Simulation summary

interstitial Ni in a-SiCN:H with 21 at.% H (q = -1, midgap Fermi level, mean over the most stable site in each supercell) was studied in HSE06 on r²SCAN geometries (remark: not checked against measurements; the glass is a bond-switching model; the guest binds to a flaw of the glass in some cells; the glass settled further in some cells), where its dissolution energy with respect to a free Ni atom equals -2.74 eV.
Within RPBE on r²SCAN geometries, the W_Al defect in Al3Ru2 (I4/mmm) (lowest-energy inequivalent site, rich limits bounded by the elemental phases or spontaneous vacancy formation, competing compounds not considered) (remark: not checked against measurements) is found to have a W impurity formation energy in the Ru-rich limit, referenced to bulk W of -0.20 eV and a W impurity formation energy in the Al-rich limit, referenced to bulk W of 0.92 eV.
Within r²SCAN+rVV10 on r²SCAN geometries, an Ir atom inserted into amorphous CaMgSi2O6 (q = 0, ensemble mean over amorphous models, lowest-energy site in each) (remark: not checked against measurements; a learned potential made the glass) is found to have a solution energy with respect to elemental bulk Ir of 3.78 eV and a dissolution energy with respect to a free Ir atom of -3.80 eV.
Within r2SCAN, the I_i defect in nickel monoaluminide (Pm-3m) (I replaces Al, displaced Al sits on a Ni site, displaced Ni goes off-lattice (lowest-energy site), 9 Ni/6 Al neighbours, I delivered from HI with H2 evolved) (remark: not checked against measurements; the lowest interstitial has a host atom off its site, which may take a high barrier to reach; the small cell strains the interstitial, raising its energy) is found to have an E_sol (no ZPE) of 10.08 eV and a heat of solution with zero-point correction of 10.10 eV.
Within PBEsol on r²SCAN geometries, Ni on Si's site in TiSi2 (Cmcm) (the lowest of the inequivalent sites) (remark: not checked against measurements) is found to have a heat of solution of nickel (references: bulk Ni and bulk Si) of -0.48 eV.
The Sc_Ti defect in titanium trialuminide (I4/mmm) was studied in optB86b-vdW on r²SCAN geometries (remark: not checked against measurements), where its heat of solution of scandium (references: bulk Sc and bulk Ti) equals 0.23 eV.
The C_i defect in AlMo3 (Pm-3n) (most favorable C site, 4 Mo + 2 Al coordination, μ_C = μ(diamond)) was studied in RPBE on rescaled r²SCAN geometries (remark: not checked against measurements), where its E_sol (no ZPE) equals 2.38 eV.
One He atom in amorphous Y2Si2O7 (at one cell's lowest site, centred 2.57 Å from the nearest atom of the undisturbed glass, closest contact He to O 2.59 Å) was studied in rev-vdW-DF2 on r²SCAN+rVV10 geometries (remark: not checked against measurements; a learned potential made the glass), where its insertion energy (from the gas phase, negative when bound) equals 0.07 eV.
The Li_Si defect in ruthenium monosilicide (Pm-3m) (chemical potentials bounded by the elemental phases or spontaneous vacancy formation, competing compounds not considered) was studied in RPBE on r²SCAN geometries (remark: not checked against measurements; may not be converged with the cell's size), where its Li impurity formation energy in the Ru-rich limit, referenced to bulk Li equals -1.13 eV and its Li impurity formation energy in the Si-rich limit, referenced to bulk Li equals -0.66 eV.
an Ir atom inserted into amorphous GeSe (q = 0, ensemble mean over amorphous models, lowest-energy site in each) was studied in PBEsol on r²SCAN geometries (remark: not checked against measurements; a learned potential made the glass; charge or spin leaves the guest in some cells; an electronic state is unsure), where its solution energy with respect to elemental bulk Ir equals -0.61 eV and its dissolution energy with respect to a free Ir atom equals -8.98 eV.
Within r²SCAN+rVV10, one Cl2 molecule in non-crystalline TiSi2O6 (guest in the most stable position of one cell, its centre 2.7 Å from the nearest atom of the empty glass, nearest guest–host pair Cl–Ti at 2.76 Å) (remark: not checked against measurements; a learned potential made the glass; bonds of the glass change; for the intact gas, which may also react with the glass; counted from a lower form of the glass) is found to have an insertion energy (from the gas phase, negative when bound) of -0.03 eV and a change in zero-point energy on dissolution of 0.04 eV.
an extra scandium atom in organosilicate glass (SiCOH) with one methyl group per three Si (q = +1, midgap Fermi level, mean over the most stable site in each supercell) was studied in r2SCAN (remark: not checked against measurements; the glass is a bond-switching model), where its solution energy with respect to elemental bulk Sc equals -0.42 eV and its dissolution energy with respect to a free Sc atom equals -4.43 eV.
Within r2SCAN, one excess Hf atom in hydrogenated a-SiN at 20 at.% H (q = +4, midgap Fermi level, mean over the most stable site in each supercell) (remark: not checked against measurements; the glass is a bond-switching model) is found to have a solution energy with respect to elemental bulk Hf of 4.33 eV and a dissolution energy with respect to a free Hf atom of -2.04 eV.
Within PBEsol on r²SCAN geometries, the Ca_Si defect in niobium disilicide (P6222) (remark: not checked against measurements) is found to have a heat of solution of calcium (references: bulk Ca and bulk Si) of 3.47 eV.
Within optB86b-vdW on r²SCAN geometries, the Be_Ti defect in titanium monosilicide (Pnma) (remark: not checked against measurements) is found to have a heat of solution of beryllium (references: bulk Be and bulk Ti) of 3.25 eV.
Within optB86b-vdW on r²SCAN geometries, Pt on W's site in WN (Pm-3m) (remark: not checked against measurements) is found to have a heat of solution of platinum (references: bulk Pt and bulk W) of 3.19 eV.
Interstitial Cl in Ti2CN (I41/amd) (most stable site, Cl taken from HCl with release of H2) was studied in RPBE on rescaled r²SCAN geometries (remark: not checked against measurements; the lowest interstitial has a host atom off its site, which may take a high barrier to reach; in the undisturbed crystal it would dissolve less, bind to vacancies much more strongly and perhaps move faster; the small cell strains the interstitial, raising its energy), where its E_sol (no ZPE) equals 7.33 eV and its energy of dissolution (r2SCAN ZPVE included) equals 7.34 eV.
The S_i defect in rhodium silicide (Pnma) (lowest-energy site, S coordinated by 1 Si and 3 Rh, host Si pushed off lattice sites, S from H2S with H2 released) was studied in r²SCAN+rVV10 on rescaled r²SCAN geometries (remark: not checked against measurements), where its E_sol (no ZPE) equals 3.75 eV and its energy of dissolution (r2SCAN ZPVE included) equals 3.70 eV.
The Ca_Ti defect in TiRu (Pm-3m) (chemical potentials bounded by the elemental phases or spontaneous vacancy formation, competing compounds not considered) was studied in optB86b-vdW on r²SCAN geometries (remark: not checked against measurements; may not be converged with the cell's size), where its Ca impurity formation energy in the Ru-rich limit, referenced to bulk Ca equals 1.04 eV and its Ca impurity formation energy in the Ti-rich limit, referenced to bulk Ca equals 2.57 eV.
Within optB86b-vdW on r²SCAN geometries, the Zn_Al defect in rhodium aluminide (Pm-3m) (remark: not checked against measurements) is found to have a heat of solution of zinc (references: bulk Zn and bulk Al) of 0.80 eV.
Within PBEsol on rescaled r²SCAN geometries, N bound to the Al vacancy in vanadium aluminum carbide (P63/mmc) (vacancy creation plus N insertion beside 2 Al and 2 V, NH3 dissociating to supply N and give off H2, removed Al at the pure element's chemical potential) (remark: not checked against measurements) is found to have an E_sol (no ZPE) of 3.11 eV and an energy of dissolution (r2SCAN ZPVE included) of 2.69 eV.
One NO molecule in low-density a-SiO2 (guest in the most stable position of one cell, its centre 3.28 Å from the nearest atom of the empty glass, nearest guest–host pair N–O at 3.12 Å) was studied in PBE0-D3(BJ) on r²SCAN+rVV10 geometries (remark: not checked against measurements; the glass is a bond-switching model; the search can miss sites where the gas takes an electron or reacts), where its insertion energy (from the gas phase, negative when bound) equals -0.25 eV.
Within r2SCAN, F trapped at a vacancy of Al in Ta2AlC (P63/mmc) (F next to 2 Al and 2 Ta, including the vacancy's formation, F taken from F2 gas, removed Al referred to the pure element) (remark: not checked against measurements) is found to have an E_sol (no ZPE) of -0.65 eV and a heat of solution with zero-point correction of -0.63 eV.
N bound to the Si vacancy in cobalt monosilicide (P213) (N neighboring 3 Co, incl. Si vacancy formation, μ_N from N2(g), μ_Si from pure Si) was studied in RPBE on rescaled r²SCAN geometries (remark: not checked against measurements), where its E_sol (no ZPE) equals 3.97 eV and its energy of dissolution (r2SCAN ZPVE included) equals 3.99 eV.